Relaxed structures from a DFT study of N2H4 adsorbed on bare TiN(111), ending in Ti

They can include metastable forms and reference structures, such as a clean host or a free molecule. Learned potentials proposed many of the starting structures, and made any amorphous part.

A slab (H4N38O12Ti48, net moment 7.2 μB), relaxed in r2SCAN+rVV10 with the first 48 atoms held:
102
Lattice="10.3475 0 0 -5.1737 8.9612 0 0 0 25" pbc="T T F"
O 1.725 0 5
O 6.898 0 5
O -0.862 1.494 5
O 4.311 1.494 5
O 1.725 2.987 5
O 6.898 2.987 5
O -0.862 4.481 5
O 4.311 4.481 5
O -3.449 5.974 5
O 1.725 5.974 5
O -0.862 7.468 5
O 4.311 7.468 5
Ti 3.449 0 5.95
Ti 8.623 0 5.95
Ti 0.862 1.494 5.95
Ti 6.036 1.494 5.95
Ti -1.725 2.987 5.95
Ti 3.449 2.987 5.95
Ti 0.862 4.481 5.95
Ti 6.036 4.481 5.95
Ti -1.725 5.974 5.95
Ti 3.449 5.974 5.95
Ti -4.311 7.468 5.95
Ti 0.862 7.468 5.95
N 0 0 7.17
N 5.174 0 7.17
N 2.587 1.494 7.17
N 7.761 1.494 7.17
N 0 2.987 7.17
N 5.174 2.987 7.17
N -2.587 4.481 7.17
N 2.587 4.481 7.17
N 0 5.974 7.17
N 5.174 5.974 7.17
N -2.587 7.468 7.17
N 2.587 7.468 7.17
Ti 1.725 0 8.389
Ti 6.898 0 8.389
Ti -0.862 1.494 8.389
Ti 4.311 1.494 8.389
Ti 1.725 2.987 8.389
Ti 6.898 2.987 8.389
Ti -0.862 4.481 8.389
Ti 4.311 4.481 8.389
Ti -3.449 5.974 8.389
Ti 1.725 5.974 8.389
Ti -0.862 7.468 8.389
Ti 4.311 7.468 8.389
N 3.45 0.003 9.63
N 8.619 0.003 9.627
N 0.867 1.497 9.629
N 6.036 1.497 9.63
N -1.722 2.991 9.629
N 3.454 2.992 9.633
N 0.865 4.482 9.631
N 6.039 4.486 9.631
N -1.72 5.976 9.633
N 3.451 5.978 9.629
N -4.307 7.471 9.629
N 0.863 7.471 9.631
Ti 10.34 0.001 10.848
Ti 5.173 0.001 10.872
Ti 2.59 1.497 10.872
Ti 7.759 1.497 10.863
Ti 0.003 2.988 10.87
Ti 5.178 2.994 10.87
Ti -2.587 4.479 10.867
Ti 2.588 4.484 10.867
Ti 0.003 5.969 10.871
Ti 5.175 5.975 10.87
Ti -2.583 7.467 10.868
Ti 2.585 7.466 10.866
N 1.745 0.006 12.084
N 6.898 0.005 12.077
N 4.312 1.502 12.087
N 9.481 1.493 12.074
N 1.731 2.984 12.085
N 6.901 2.998 12.098
N -0.859 4.483 12.089
N 4.315 4.489 12.089
N -3.444 5.986 12.084
N 1.725 5.974 12.098
N -0.861 7.469 12.087
N 4.307 7.478 12.072
Ti 8.616 0.01 13.191
Ti 0.853 1.473 13.202
Ti 6.04 1.5 13.211
Ti -1.707 2.983 13.214
Ti 3.457 3.002 13.202
Ti 0.874 4.462 13.216
Ti 6.049 4.518 13.216
Ti -1.72 5.98 13.204
Ti 3.465 6 13.216
Ti -4.324 7.508 13.196
Ti 0.867 7.483 13.211
Ti 3.491 0.009 13.268
N 1.332 0.025 15.017
N 2.782 0.021 15.369
H -4.287 8.152 15.446
H 0.87 0.824 15.489
H 2.986 0.864 15.907
H -2.196 8.153 15.932

A slab (H4N38O12Ti48, net moment 7.4 μB), relaxed in r2SCAN+rVV10 with the first 48 atoms held:
102
Lattice="10.3475 0 0 -5.1737 8.9612 0 0 0 25" pbc="T T F"
O 1.725 0 5
O 6.898 0 5
O -0.862 1.494 5
O 4.311 1.494 5
O 1.725 2.987 5
O 6.898 2.987 5
O -0.862 4.481 5
O 4.311 4.481 5
O -3.449 5.974 5
O 1.725 5.974 5
O -0.862 7.468 5
O 4.311 7.468 5
Ti 3.449 0 5.95
Ti 8.623 0 5.95
Ti 0.862 1.494 5.95
Ti 6.036 1.494 5.95
Ti -1.725 2.987 5.95
Ti 3.449 2.987 5.95
Ti 0.862 4.481 5.95
Ti 6.036 4.481 5.95
Ti -1.725 5.974 5.95
Ti 3.449 5.974 5.95
Ti -4.311 7.468 5.95
Ti 0.862 7.468 5.95
N 0 0 7.17
N 5.174 0 7.17
N 2.587 1.494 7.17
N 7.761 1.494 7.17
N 0 2.987 7.17
N 5.174 2.987 7.17
N -2.587 4.481 7.17
N 2.587 4.481 7.17
N 0 5.974 7.17
N 5.174 5.974 7.17
N -2.587 7.468 7.17
N 2.587 7.468 7.17
Ti 1.725 0 8.389
Ti 6.898 0 8.389
Ti -0.862 1.494 8.389
Ti 4.311 1.494 8.389
Ti 1.725 2.987 8.389
Ti 6.898 2.987 8.389
Ti -0.862 4.481 8.389
Ti 4.311 4.481 8.389
Ti -3.449 5.974 8.389
Ti 1.725 5.974 8.389
Ti -0.862 7.468 8.389
Ti 4.311 7.468 8.389
N 3.45 0.001 9.629
N 8.622 0.002 9.633
N 0.863 1.494 9.629
N 6.037 1.496 9.628
N -1.722 2.989 9.631
N 3.454 2.995 9.628
N 0.863 4.483 9.628
N 6.039 4.485 9.63
N -1.722 5.974 9.634
N 3.451 5.979 9.63
N -4.309 7.472 9.63
N 0.863 7.471 9.632
Ti 2.59 1.5 10.849
Ti 5.174 0.001 10.87
Ti 10.344 0 10.87
Ti 7.759 1.495 10.867
Ti 0 2.989 10.869
Ti 5.177 2.988 10.864
Ti -2.584 4.476 10.871
Ti 2.585 4.485 10.864
Ti 0.002 5.974 10.867
Ti 5.175 5.977 10.873
Ti -2.585 7.465 10.87
Ti 2.581 7.468 10.871
N 6.898 0.006 12.089
N -0.853 1.492 12.085
N 4.313 1.507 12.072
N 1.736 2.995 12.072
N 6.907 2.99 12.097
N -0.857 4.483 12.089
N 4.315 4.488 12.077
N -3.442 5.978 12.087
N 1.722 5.984 12.097
N -0.868 7.475 12.085
N 4.311 7.476 12.087
N -3.456 8.95 12.087
Ti 3.436 0.044 13.203
Ti 8.623 0.013 13.204
Ti 0.906 1.505 13.2
Ti 6.024 1.501 13.215
Ti -1.695 2.977 13.216
Ti 3.461 3.009 13.189
Ti 0.875 4.473 13.216
Ti 6.042 4.49 13.211
Ti -1.714 5.981 13.204
Ti 3.454 5.984 13.212
Ti 0.839 7.489 13.216
Ti 6.02 7.442 13.261
N 1.933 0.361 15.025
N -3.962 8.062 15.365
H 2.861 0.352 15.488
H 1.438 1.157 15.469
H -3.331 7.465 15.901
H -4.779 8.299 15.928

A slab (H4N38O12Ti48, net moment 5.9 μB), relaxed in r2SCAN+rVV10 with the first 48 atoms held:
102
Lattice="10.3475 0 0 -5.1737 8.9612 0 0 0 25" pbc="T T F"
O 1.725 0 5
O 6.898 0 5
O -0.862 1.494 5
O 4.311 1.494 5
O 1.725 2.987 5
O 6.898 2.987 5
O -0.862 4.481 5
O 4.311 4.481 5
O -3.449 5.974 5
O 1.725 5.974 5
O -0.862 7.468 5
O 4.311 7.468 5
Ti 3.449 0 5.95
Ti 8.623 0 5.95
Ti 0.862 1.494 5.95
Ti 6.036 1.494 5.95
Ti -1.725 2.987 5.95
Ti 3.449 2.987 5.95
Ti 0.862 4.481 5.95
Ti 6.036 4.481 5.95
Ti -1.725 5.974 5.95
Ti 3.449 5.974 5.95
Ti -4.311 7.468 5.95
Ti 0.862 7.468 5.95
N 0 0 7.17
N 5.174 0 7.17
N 2.587 1.494 7.17
N 7.761 1.494 7.17
N 0 2.987 7.17
N 5.174 2.987 7.17
N -2.587 4.481 7.17
N 2.587 4.481 7.17
N 0 5.974 7.17
N 5.174 5.974 7.17
N -2.587 7.468 7.17
N 2.587 7.468 7.17
Ti 1.725 0 8.389
Ti 6.898 0 8.389
Ti -0.862 1.494 8.389
Ti 4.311 1.494 8.389
Ti 1.725 2.987 8.389
Ti 6.898 2.987 8.389
Ti -0.862 4.481 8.389
Ti 4.311 4.481 8.389
Ti -3.449 5.974 8.389
Ti 1.725 5.974 8.389
Ti -0.862 7.468 8.389
Ti 4.311 7.468 8.389
N 3.452 0.004 9.624
N 8.623 0.003 9.63
N 0.862 1.494 9.627
N 6.039 1.497 9.625
N -1.724 2.99 9.627
N 3.45 2.991 9.628
N 0.864 4.482 9.628
N 6.038 4.487 9.629
N -1.722 5.978 9.628
N 3.45 5.979 9.629
N -4.311 7.472 9.626
N 0.868 7.47 9.628
Ti 10.339 0 10.861
Ti 2.583 1.497 10.87
Ti 7.765 1.488 10.873
Ti 0 2.982 10.867
Ti 5.175 2.99 10.866
Ti -2.586 4.486 10.864
Ti 2.593 4.485 10.867
Ti 0.004 5.981 10.872
Ti 5.175 5.975 10.872
Ti -2.591 7.47 10.863
Ti 2.586 7.47 10.873
Ti 0.002 8.958 10.86
N 1.738 0.008 12.077
N 6.879 0.012 12.085
N -0.857 1.501 12.093
N 4.315 1.503 12.075
N 1.733 2.994 12.078
N 6.897 3 12.079
N -0.863 4.488 12.081
N 4.322 4.464 12.078
N -3.438 5.974 12.085
N 1.727 5.974 12.103
N -0.865 7.474 12.072
N 4.311 7.477 12.106
Ti 3.495 0.006 13.201
Ti 8.621 0.013 13.232
Ti 0.86 1.465 13.201
Ti 6.036 1.524 13.202
Ti -1.736 3.007 13.203
Ti 3.447 2.995 13.211
Ti 0.851 4.447 13.194
Ti 6.032 4.514 13.209
Ti -1.707 6.006 13.205
Ti 3.454 5.983 13.221
Ti -4.286 7.503 13.189
Ti 0.898 7.493 13.212
N 10.301 0.006 14.646
N 2.562 7.316 14.654
H 1.849 6.855 15.235
H 5.347 8.152 15.244
H 0.016 0.781 15.314
H 3.073 7.878 15.335

A slab (H4N38O12Ti48, net moment 5 μB), relaxed in rev-vdW-DF2 with the first 48 atoms held:
102
Lattice="10.362 0 0 -5.181 8.9737 0 0 0 25.035" pbc="T T F"
O 1.727 0 5.007
O 6.908 0 5.007
O -0.863 1.496 5.007
O 4.317 1.496 5.007
O 1.727 2.991 5.007
O 6.908 2.991 5.007
O -0.863 4.487 5.007
O 4.317 4.487 5.007
O -3.454 5.982 5.007
O 1.727 5.982 5.007
O -0.863 7.479 5.007
O 4.317 7.479 5.007
Ti 3.454 0 5.958
Ti 8.635 0 5.958
Ti 0.863 1.496 5.958
Ti 6.045 1.496 5.958
Ti -1.727 2.991 5.958
Ti 3.454 2.991 5.958
Ti 0.863 4.487 5.958
Ti 6.045 4.487 5.958
Ti -1.727 5.982 5.958
Ti 3.454 5.982 5.958
Ti -4.317 7.479 5.958
Ti 0.863 7.479 5.958
N 0 0 7.18
N 5.181 0 7.18
N 2.591 1.496 7.18
N 7.772 1.496 7.18
N 0 2.991 7.18
N 5.181 2.991 7.18
N -2.591 4.487 7.18
N 2.591 4.487 7.18
N 0 5.982 7.18
N 5.181 5.982 7.18
N -2.591 7.479 7.18
N 2.591 7.479 7.18
Ti 1.727 0 8.401
Ti 6.908 0 8.401
Ti -0.863 1.496 8.401
Ti 4.317 1.496 8.401
Ti 1.727 2.991 8.401
Ti 6.908 2.991 8.401
Ti -0.863 4.487 8.401
Ti 4.317 4.487 8.401
Ti -3.454 5.982 8.401
Ti 1.727 5.982 8.401
Ti -0.863 7.479 8.401
Ti 4.317 7.479 8.401
N 3.455 0.004 9.641
N 8.63 0.003 9.639
N 0.868 1.499 9.641
N 6.044 1.499 9.641
N -1.724 2.995 9.64
N 3.458 2.997 9.644
N 0.866 4.488 9.642
N 6.048 4.492 9.642
N -1.722 5.983 9.643
N 3.456 5.986 9.64
N -4.313 7.481 9.64
N 0.863 7.481 9.642
Ti 5.179 0.001 10.883
Ti 10.355 0.001 10.861
Ti 2.596 1.502 10.884
Ti 7.769 1.499 10.877
Ti 0.002 2.991 10.883
Ti 5.184 2.998 10.883
Ti -2.588 4.485 10.881
Ti 2.593 4.49 10.882
Ti 0.002 5.978 10.883
Ti 5.182 5.984 10.882
Ti -2.584 7.475 10.881
Ti 2.589 7.477 10.878
N 1.748 0.006 12.101
N 6.904 0.004 12.104
N 4.317 1.505 12.113
N 9.493 1.494 12.1
N 1.733 2.989 12.112
N 6.911 3.001 12.121
N -0.859 4.486 12.117
N 4.322 4.498 12.117
N -3.449 5.994 12.112
N 1.729 5.981 12.12
N -0.863 7.477 12.113
N 4.312 7.489 12.098
Ti 8.625 0.009 13.199
Ti 0.855 1.47 13.212
Ti 6.047 1.506 13.216
Ti -1.715 2.984 13.222
Ti 3.464 3.009 13.212
Ti 0.875 4.473 13.221
Ti 6.056 4.518 13.222
Ti -1.719 5.982 13.212
Ti 3.466 6.008 13.224
Ti -4.329 7.519 13.206
Ti 0.867 7.486 13.215
Ti 3.492 0.008 13.268
N 1.297 0.019 15.027
N 2.766 0.012 15.373
H 0.836 0.827 15.509
H -4.332 8.148 15.463
H 2.973 0.862 15.92
H -2.219 8.147 15.94

A slab (H4N38O12Ti48, net moment 5.9 μB), relaxed in vdW-DF2 with the first 48 atoms held:
102
Lattice="10.6041 0 0 -5.3021 9.1834 0 0 0 25.62" pbc="T T F"
O 1.768 0 5.124
O 7.069 0 5.124
O -0.883 1.531 5.124
O 4.418 1.531 5.124
O 1.768 3.061 5.124
O 7.069 3.061 5.124
O -0.883 4.592 5.124
O 4.418 4.592 5.124
O -3.535 6.122 5.124
O 1.768 6.122 5.124
O -0.883 7.653 5.124
O 4.418 7.653 5.124
Ti 3.534 0 6.098
Ti 8.837 0 6.098
Ti 0.883 1.531 6.098
Ti 6.186 1.531 6.098
Ti -1.768 3.061 6.098
Ti 3.534 3.061 6.098
Ti 0.883 4.592 6.098
Ti 6.186 4.592 6.098
Ti -1.768 6.122 6.098
Ti 3.534 6.122 6.098
Ti -4.418 7.653 6.098
Ti 0.883 7.653 6.098
N 0 0 7.348
N 5.302 0 7.348
N 2.651 1.531 7.348
N 7.953 1.531 7.348
N 0 3.061 7.348
N 5.302 3.061 7.348
N -2.651 4.592 7.348
N 2.651 4.592 7.348
N 0 6.122 7.348
N 5.302 6.122 7.348
N -2.651 7.653 7.348
N 2.651 7.653 7.348
Ti 1.768 0 8.597
Ti 7.069 0 8.597
Ti -0.883 1.531 8.597
Ti 4.418 1.531 8.597
Ti 1.768 3.061 8.597
Ti 7.069 3.061 8.597
Ti -0.883 4.592 8.597
Ti 4.418 4.592 8.597
Ti -3.535 6.122 8.597
Ti 1.768 6.122 8.597
Ti -0.883 7.653 8.597
Ti 4.418 7.653 8.597
N 3.534 0.005 9.868
N 8.84 0.003 9.863
N 0.888 1.533 9.868
N 6.188 1.529 9.861
N -1.763 3.063 9.862
N 3.534 3.059 9.863
N 0.882 4.593 9.861
N 6.189 4.592 9.857
N -1.766 6.126 9.864
N 3.533 6.125 9.856
N -4.415 7.658 9.859
N 0.883 7.658 9.862
Ti 0.007 0.01 11.138
Ti 5.298 0.004 11.143
Ti 7.95 1.529 11.126
Ti 0.003 3.061 11.142
Ti 5.307 3.058 11.12
Ti -2.651 4.592 11.13
Ti 2.647 4.597 11.119
Ti -0.001 6.119 11.128
Ti 5.297 6.113 11.112
Ti -2.646 7.662 11.136
Ti 2.651 7.654 11.128
Ti 2.645 1.519 11.153
N 1.767 0.003 12.445
N 7.069 0.002 12.389
N -0.88 1.531 12.396
N 4.416 1.533 12.4
N 1.77 3.065 12.39
N 7.075 3.064 12.388
N -0.88 4.593 12.392
N 4.423 4.603 12.371
N -3.529 6.116 12.376
N 1.767 6.128 12.388
N -0.883 7.654 12.397
N 4.412 7.656 12.374
Ti 8.832 0.003 13.519
Ti 6.197 1.545 13.521
Ti -1.758 3.064 13.524
Ti 3.561 3.109 13.481
Ti 0.895 4.602 13.524
Ti 6.19 4.595 13.526
Ti -1.764 6.121 13.523
Ti 3.539 6.133 13.526
Ti 6.168 7.609 13.473
Ti 0.886 7.662 13.524
Ti 3.558 0.001 13.589
Ti 0.881 1.563 13.59
N 1.467 0.945 15.744
N 2.92 0.492 15.759
H 0.906 0.12 15.985
H 3.47 1.31 16.039
H 1.32 1.642 16.482
H -2.259 8.953 16.476

A slab (H4N38O12Ti48, net moment 7.5 μB), relaxed in RPBE with the first 48 atoms held:
102
Lattice="10.4686 0 0 -5.2343 9.066 0 0 0 25.2925" pbc="T T F"
O 1.745 0 5.059
O 6.979 0 5.059
O -0.872 1.512 5.059
O 4.361 1.512 5.059
O 1.745 3.022 5.059
O 6.979 3.022 5.059
O -0.872 4.533 5.059
O 4.361 4.533 5.059
O -3.489 6.044 5.059
O 1.745 6.044 5.059
O -0.872 7.555 5.059
O 4.361 7.555 5.059
Ti 3.489 0 6.02
Ti 8.724 0 6.02
Ti 0.872 1.512 6.02
Ti 6.107 1.512 6.02
Ti -1.745 3.022 6.02
Ti 3.489 3.022 6.02
Ti 0.872 4.533 6.02
Ti 6.107 4.533 6.02
Ti -1.745 6.044 6.02
Ti 3.489 6.044 6.02
Ti -4.361 7.555 6.02
Ti 0.872 7.555 6.02
N 0 0 7.254
N 5.234 0 7.254
N 2.617 1.512 7.254
N 7.852 1.512 7.254
N 0 3.022 7.254
N 5.234 3.022 7.254
N -2.617 4.533 7.254
N 2.617 4.533 7.254
N 0 6.044 7.254
N 5.234 6.044 7.254
N -2.617 7.555 7.254
N 2.617 7.555 7.254
Ti 1.745 0 8.487
Ti 6.979 0 8.487
Ti -0.872 1.512 8.487
Ti 4.361 1.512 8.487
Ti 1.745 3.022 8.487
Ti 6.979 3.022 8.487
Ti -0.872 4.533 8.487
Ti 4.361 4.533 8.487
Ti -3.489 6.044 8.487
Ti 1.745 6.044 8.487
Ti -0.872 7.555 8.487
Ti 4.361 7.555 8.487
N 3.491 0.006 9.745
N 8.727 0.004 9.741
N 0.877 1.515 9.744
N 6.109 1.51 9.739
N -1.74 3.024 9.74
N 3.489 3.021 9.74
N 0.871 4.535 9.74
N 6.111 4.534 9.735
N -1.743 6.048 9.742
N 3.488 6.048 9.735
N -4.358 7.561 9.736
N 0.871 7.56 9.74
Ti 0.006 0.009 10.999
Ti 5.231 0.003 11.005
Ti 2.613 1.503 11.009
Ti 7.85 1.51 10.989
Ti 0.004 3.021 11.005
Ti 5.239 3.022 10.982
Ti -2.615 4.533 10.991
Ti 2.614 4.538 10.982
Ti 0 6.042 10.991
Ti 5.231 6.039 10.976
Ti -2.612 7.563 10.999
Ti 2.616 7.557 10.99
N 6.979 0.004 12.234
N -0.866 1.513 12.243
N 4.361 1.514 12.24
N 1.748 3.026 12.237
N 6.985 3.027 12.231
N -0.868 4.535 12.235
N 4.368 4.545 12.214
N -3.483 6.039 12.219
N 1.746 6.051 12.231
N -0.872 7.56 12.245
N 4.356 7.559 12.217
N 1.746 0.004 12.272
Ti 8.722 0.005 13.343
Ti 6.117 1.527 13.346
Ti 3.513 3.063 13.308
Ti 0.883 4.547 13.349
Ti 6.11 4.54 13.348
Ti -1.739 6.044 13.347
Ti 3.496 6.054 13.348
Ti 6.09 7.523 13.302
Ti 3.498 0.008 13.411
Ti 0.881 1.53 13.412
Ti -1.738 3.029 13.351
Ti 0.878 7.564 13.351
N 2.869 0.486 15.598
N 1.468 0.971 15.591
H 0.865 0.161 15.792
H 3.464 1.294 15.822
H 1.321 1.664 16.336
H -2.231 8.848 16.337

A slab (H4N38O12Ti48, net moment 2.8 μB), relaxed in rev-vdW-DF2 with the first 48 atoms held:
102
Lattice="10.362 0 0 -5.181 8.9737 0 0 0 25.035" pbc="T T F"
O 1.727 0 5.007
O 6.908 0 5.007
O -0.863 1.496 5.007
O 4.317 1.496 5.007
O 1.727 2.991 5.007
O 6.908 2.991 5.007
O -0.863 4.487 5.007
O 4.317 4.487 5.007
O -3.454 5.982 5.007
O 1.727 5.982 5.007
O -0.863 7.479 5.007
O 4.317 7.479 5.007
Ti 3.454 0 5.958
Ti 8.635 0 5.958
Ti 0.863 1.496 5.958
Ti 6.045 1.496 5.958
Ti -1.727 2.991 5.958
Ti 3.454 2.991 5.958
Ti 0.863 4.487 5.958
Ti 6.045 4.487 5.958
Ti -1.727 5.982 5.958
Ti 3.454 5.982 5.958
Ti -4.317 7.479 5.958
Ti 0.863 7.479 5.958
N 0 0 7.18
N 5.181 0 7.18
N 2.591 1.496 7.18
N 7.772 1.496 7.18
N 0 2.991 7.18
N 5.181 2.991 7.18
N -2.591 4.487 7.18
N 2.591 4.487 7.18
N 0 5.982 7.18
N 5.181 5.982 7.18
N -2.591 7.479 7.18
N 2.591 7.479 7.18
Ti 1.727 0 8.401
Ti 6.908 0 8.401
Ti -0.863 1.496 8.401
Ti 4.317 1.496 8.401
Ti 1.727 2.991 8.401
Ti 6.908 2.991 8.401
Ti -0.863 4.487 8.401
Ti 4.317 4.487 8.401
Ti -3.454 5.982 8.401
Ti 1.727 5.982 8.401
Ti -0.863 7.479 8.401
Ti 4.317 7.479 8.401
N 3.455 0.003 9.636
N 8.635 0.002 9.641
N 0.864 1.496 9.64
N 6.047 1.498 9.637
N -1.726 2.993 9.639
N 3.455 2.995 9.64
N 0.866 4.489 9.64
N 6.046 4.493 9.641
N -1.724 5.986 9.64
N 3.455 5.987 9.64
N -4.317 7.481 9.638
N 0.868 7.48 9.64
Ti 10.355 0 10.873
Ti 2.589 1.499 10.883
Ti 7.774 1.493 10.882
Ti 0.001 2.99 10.876
Ti 5.184 2.99 10.876
Ti -2.587 4.489 10.878
Ti 2.599 4.494 10.881
Ti 0.003 5.987 10.884
Ti 5.179 5.984 10.884
Ti -2.595 7.478 10.874
Ti 2.59 7.48 10.883
Ti -0.004 8.973 10.873
N 1.743 0.007 12.1
N 6.89 0.015 12.104
N -0.864 1.504 12.114
N 4.318 1.504 12.104
N 1.735 2.997 12.104
N 6.909 3.001 12.108
N -0.863 4.492 12.107
N 4.33 4.472 12.108
N -3.444 5.982 12.114
N 1.729 5.979 12.124
N -0.867 7.482 12.103
N 4.317 7.48 12.121
Ti 3.499 0.002 13.208
Ti 0.852 1.46 13.213
Ti 6.043 1.522 13.204
Ti -1.734 3.009 13.206
Ti 3.45 2.999 13.214
Ti 0.853 4.452 13.201
Ti 6.042 4.515 13.21
Ti -1.711 6.004 13.214
Ti 3.447 5.996 13.235
Ti -4.301 7.519 13.201
Ti 0.907 7.505 13.22
Ti 3.462 8.967 13.245
N 10.331 0.01 14.673
N 2.551 7.33 14.682
H 0.011 0.791 15.349
H 1.826 6.888 15.279
H 5.391 8.162 15.273
H 3.089 7.89 15.358

A slab (H4N38O12Ti48, net moment 2.5 μB), relaxed in vdW-DF2 with the first 48 atoms held:
102
Lattice="10.6041 0 0 -5.3021 9.1834 0 0 0 25.62" pbc="T T F"
O 1.768 0 5.124
O 7.069 0 5.124
O -0.883 1.531 5.124
O 4.418 1.531 5.124
O 1.768 3.061 5.124
O 7.069 3.061 5.124
O -0.883 4.592 5.124
O 4.418 4.592 5.124
O -3.535 6.122 5.124
O 1.768 6.122 5.124
O -0.883 7.653 5.124
O 4.418 7.653 5.124
Ti 3.534 0 6.098
Ti 8.837 0 6.098
Ti 0.883 1.531 6.098
Ti 6.186 1.531 6.098
Ti -1.768 3.061 6.098
Ti 3.534 3.061 6.098
Ti 0.883 4.592 6.098
Ti 6.186 4.592 6.098
Ti -1.768 6.122 6.098
Ti 3.534 6.122 6.098
Ti -4.418 7.653 6.098
Ti 0.883 7.653 6.098
N 0 0 7.348
N 5.302 0 7.348
N 2.651 1.531 7.348
N 7.953 1.531 7.348
N 0 3.061 7.348
N 5.302 3.061 7.348
N -2.651 4.592 7.348
N 2.651 4.592 7.348
N 0 6.122 7.348
N 5.302 6.122 7.348
N -2.651 7.653 7.348
N 2.651 7.653 7.348
Ti 1.768 0 8.597
Ti 7.069 0 8.597
Ti -0.883 1.531 8.597
Ti 4.418 1.531 8.597
Ti 1.768 3.061 8.597
Ti 7.069 3.061 8.597
Ti -0.883 4.592 8.597
Ti 4.418 4.592 8.597
Ti -3.535 6.122 8.597
Ti 1.768 6.122 8.597
Ti -0.883 7.653 8.597
Ti 4.418 7.653 8.597
N 3.539 0.002 9.857
N 8.837 0 9.866
N 0.884 1.528 9.861
N 6.188 1.533 9.858
N -1.768 3.062 9.859
N 3.536 3.063 9.86
N 0.886 4.592 9.861
N 6.186 4.598 9.861
N -1.765 6.126 9.86
N 3.535 6.128 9.865
N -4.419 7.656 9.861
N 0.89 7.654 9.864
Ti 2.648 1.53 11.133
Ti 7.954 1.525 11.13
Ti -0.002 3.051 11.124
Ti 5.305 3.06 11.126
Ti -2.65 4.596 11.126
Ti 2.66 4.596 11.129
Ti 0.003 6.128 11.134
Ti 5.297 6.126 11.135
Ti -2.657 7.654 11.124
Ti 2.65 7.65 11.147
Ti 0.003 9.178 11.127
Ti 5.294 9.18 11.127
N 1.783 0.006 12.386
N 7.051 0.006 12.397
N -0.878 1.543 12.398
N 4.421 1.538 12.383
N 1.777 3.066 12.378
N 7.068 3.072 12.386
N -0.883 4.597 12.381
N 4.43 4.575 12.384
N -3.524 6.119 12.391
N 1.768 6.118 12.414
N -0.891 7.654 12.378
N 4.415 7.657 12.426
Ti 3.59 0.001 13.512
Ti 8.851 0.042 13.541
Ti 0.895 1.506 13.526
Ti 6.188 1.559 13.511
Ti -1.781 3.09 13.51
Ti 3.53 3.07 13.52
Ti 0.87 4.547 13.498
Ti 6.179 4.621 13.516
Ti -1.75 6.144 13.52
Ti -4.38 7.678 13.508
Ti 3.535 6.121 13.556
Ti 0.91 7.678 13.553
N 10.525 0.034 15.01
N 2.55 7.396 15.046
H 5.41 8.386 15.596
H -0.02 0.794 15.696
H 1.97 6.834 15.679
H 3.016 8.048 15.684

A slab (H4N38O12Ti48, net moment 4.5 μB), relaxed in RPBE with the first 48 atoms held:
102
Lattice="10.4686 0 0 -5.2343 9.066 0 0 0 25.2925" pbc="T T F"
O 1.745 0 5.059
O 6.979 0 5.059
O -0.872 1.512 5.059
O 4.361 1.512 5.059
O 1.745 3.022 5.059
O 6.979 3.022 5.059
O -0.872 4.533 5.059
O 4.361 4.533 5.059
O -3.489 6.044 5.059
O 1.745 6.044 5.059
O -0.872 7.555 5.059
O 4.361 7.555 5.059
Ti 3.489 0 6.02
Ti 8.724 0 6.02
Ti 0.872 1.512 6.02
Ti 6.107 1.512 6.02
Ti -1.745 3.022 6.02
Ti 3.489 3.022 6.02
Ti 0.872 4.533 6.02
Ti 6.107 4.533 6.02
Ti -1.745 6.044 6.02
Ti 3.489 6.044 6.02
Ti -4.361 7.555 6.02
Ti 0.872 7.555 6.02
N 0 0 7.254
N 5.234 0 7.254
N 2.617 1.512 7.254
N 7.852 1.512 7.254
N 0 3.022 7.254
N 5.234 3.022 7.254
N -2.617 4.533 7.254
N 2.617 4.533 7.254
N 0 6.044 7.254
N 5.234 6.044 7.254
N -2.617 7.555 7.254
N 2.617 7.555 7.254
Ti 1.745 0 8.487
Ti 6.979 0 8.487
Ti -0.872 1.512 8.487
Ti 4.361 1.512 8.487
Ti 1.745 3.022 8.487
Ti 6.979 3.022 8.487
Ti -0.872 4.533 8.487
Ti 4.361 4.533 8.487
Ti -3.489 6.044 8.487
Ti 1.745 6.044 8.487
Ti -0.872 7.555 8.487
Ti 4.361 7.555 8.487
N 3.493 0.004 9.735
N 8.724 0.002 9.742
N 0.873 1.511 9.739
N 6.109 1.514 9.736
N -1.744 3.024 9.737
N 3.491 3.026 9.739
N 0.875 4.535 9.739
N 6.108 4.54 9.74
N -1.742 6.048 9.739
N 3.49 6.05 9.741
N -4.362 7.558 9.737
N 0.878 7.558 9.741
Ti 10.461 0 10.985
Ti 2.614 1.514 10.996
Ti 7.853 1.507 10.996
Ti 0 3.017 10.989
Ti 5.237 3.022 10.99
Ti -2.616 4.537 10.99
Ti 2.626 4.539 10.993
Ti 5.231 6.046 10.999
Ti 0.003 6.051 10.997
Ti -2.622 7.556 10.986
Ti 2.617 7.557 11.001
Ti 0 9.063 10.989
N 1.762 0.007 12.226
N 6.963 0.013 12.236
N -0.871 1.521 12.24
N 4.365 1.52 12.227
N 1.753 3.028 12.224
N 6.979 3.034 12.23
N -0.872 4.54 12.226
N 4.374 4.519 12.231
N -3.479 6.045 12.235
N -0.877 7.559 12.224
N 1.746 6.041 12.253
N 4.362 7.56 12.257
Ti 3.539 0.004 13.338
Ti 0.87 1.479 13.345
Ti 6.108 1.542 13.34
Ti -1.755 3.048 13.34
Ti 3.485 3.031 13.347
Ti 0.86 4.495 13.329
Ti 6.104 4.563 13.345
Ti -1.728 6.068 13.345
Ti -4.335 7.594 13.331
Ti 8.742 0.012 13.372
Ti 3.482 6.055 13.373
Ti 0.913 7.582 13.363
N 10.404 0.035 14.842
N 2.541 7.333 14.863
H 5.397 8.285 15.443
H -0.001 0.82 15.508
H 1.882 6.826 15.474
H 3.03 7.956 15.516
